At the r²SCAN on HSE06 geometries level, a pair made of a H interstitial defect and O-site F in alpha-quartz silica in P3$_{2}$21, #154 (charge +1, spin 1/2, about C1 symmetry, nucleus: O with 2 Si at 1.61 to 1.62 Å, 2.27 Å from the atom with the most spin) (remark: this charge is never the stable one) shows a C$_{Q}$(¹⁷O) of -5.12 MHz and a ∫(ρ↑ − ρ↓) dV over the atom's Voronoi cell of 0.032 electrons.

At the r²SCAN on HSE06 geometries level, a pair made of a F interstitial defect and O-site C in monoclinic hafnium oxide in P2$_{1}$/c, #14 (charge 0, spin 1/2, on the O site with 3 Hf at a mean 2.08 Å, about C1 symmetry, nucleus: O with 4 Hf at 2.10 to 2.26 Å, 2.72 Å from the atom with the most spin) (remark: a lower, rearranged state exists) shows a C$_{Q}$(¹⁷O) of -1.10 MHz and a ∫(ρ↑ − ρ↓) dV over the atom's Voronoi cell of 0.026 electrons.